Simulation summary

compound; case; method; remark; log10 of the net rate per site in s⁻¹, ignoring competing reactions (150 °C); log10 of the net rate per site in s⁻¹, ignoring competing reactions (250 °C); log10 of the net rate per site in s⁻¹, ignoring competing reactions (350 °C)
amorphous SiO2 with 4.1 OH per nm²; "reaction O-[C3H9Si]* + SiH(NMe2)3 → O-SiH(NMe2)2* + [C3H9Si]NMe2 (SiH(NMe2)3 = tris(dimethylamino)silane) at a full inhibitor layer of (dimethylamino)trimethylsilane (bound by SiMe3(NMe2) + H* → SiC3H9* + C2H7N; 2.8 per nm²), 1.45 nm² cell, gas at 10 Pa"; transition-state theory on r2SCAN+rVV10; "not checked against measurements; one patch of a glass that a learned potential made; the slab has a lower form; with estimated vibrations"; -30.2; -25.1; -21.6